First-principles data

DFT (r2SCAN) run on YRuO3 (Cmcm, #63) finished: magnetic moment = 0.0 Bohr magnetons per atom
r2SCAN+U run on Rb2MgCrF6 (I4/mmm) (remark: the magnetic order is undecided) finished: magnetic moment = 0.4 Bohr magnetons per atom
r2SCAN+U run on Fr2CoO3 (C2/m) finished: formation energy from the elements = -1.3 eV/atom
r2SCAN+rVV10 run on TlLuOS (R-3m, #166) finished: magnetic moment = 0.0 Bohr magnetons per atom
DFT (r2SCAN) run on Ti2TaCo6Ge3 (I4/mmm, #139) finished: maximum on-site magnetic moment = 1.28 Bohr magnetons, saturation magnetization = 0.54 T, magnitude of the spin polarisation P at the Fermi energy = 100 %, energy by which FM order is favored over the best competing order = 42 meV per magnetic atom
r2SCAN+U run on CsMnF4 (P4/n, #85) finished: crystal density = 4.35 g/cm³, energy relative to competing phases = -18 meV per atom
DFT-PBE run on ErMgSn (I4/mmm, #139) finished: formation energy from the elements = -0.5 eV/atom
DFT (r2SCAN) run on Mn3Cu3GeAs2 (P-62m, #189) finished: cell volume per atom = 15 A^3/atom
HSE06 with spin-orbit coupling run on PbBeF4 (P21) finished: computed energy band gap = 6.3 eV
r2SCAN+D4 run on GeAsS (P-3m1) finished: magnetic moment = 0.0 Bohr magnetons per atom
DFT (r2SCAN) run on SrPd2Ge2 (I4/mmm, #139) finished: cell volume per atom = 20 A^3/atom
r2SCAN+U run on Lu7Cr5O18 (P2_1/c, #14) finished: cell volume per atom = 11 A^3/atom
r2SCAN linear response run on SrOs2O6 (C2/m, #12) finished: linear-response Curie–Weiss temperature ΘCW = -992 K
DFT (r2SCAN) run on Li7Fe2O2Cl9 (Immm, #71) finished: formation energy from the elements = -1.9 eV/atom
DFT (r2SCAN) run on YCuGe (P63/mmc) finished: crystal density = 6.52 g/cm³, energy relative to competing phases = -60 meV per atom, cohesive energy Ec = 4.73 eV/atom, total DOS at the Fermi energy = 0.31 per eV per atom
DFT (r2SCAN) run on LaPd2In (P63/mmc) finished: bulk modulus B = 88 GPa
r2SCAN+rVV10 run on TiRuF6 (R-3, #148) finished: magnetic moment = 0.0 Bohr magnetons per atom
DFT (r2SCAN) run on NaCr5Se8 (C2/m) finished: crystal density = 5.05 g/cm³, energy relative to competing phases = 15 meV per atom, cohesive energy Ec = 3.66 eV/atom
r2SCAN+U run on Sr3Co2O8 (R-3m, #166) finished: magnetic moment = 0.0 Bohr magnetons per atom
DFT (r2SCAN) run on Sr2BC2N2(CN) (Cm, #8) finished: crystal density = 2.99 g/cm³, energy relative to competing phases = 449 meV per atom, cohesive energy Ec = 5.63 eV/atom
DFT (r2SCAN) run on ScNi4Si4 (P4/mmm) finished: magnetic moment = 0.0 Bohr magnetons per atom
DFT (r2SCAN) run on BaBe2P2 (P-3m1) finished: formation energy from the elements = -0.7 eV/atom
r2SCAN+U run on FeO (Fddd, #70) finished: magnetic moment = 0.0 Bohr magnetons per atom
r2SCAN+U run on Mg3Cr2Tc3O12 (R3, #146) finished: magnetic moment = 0.0 Bohr magnetons per atom